Calculated properties

| Formula | Symmetry | Functional | g(E_F) [per eV per atom] |
|---|---|---|---|
| GaLaSi | I4_1md | r²SCAN | 0.26 |